DFT results

When interstitial H near the interface of SiO2 on Si0.75Ge0.25(110) strained to Si (8.5 Å from interface 2 inside Si0.75Ge0.25, charge-dependent bonding: 2 Si at +1, 1 Si at -1) is calculated with TASK (remark: one site in one model; the same calculation in HSE06 missed its lab check), the effective correlation energy U (charge 0) is -0.50 eV.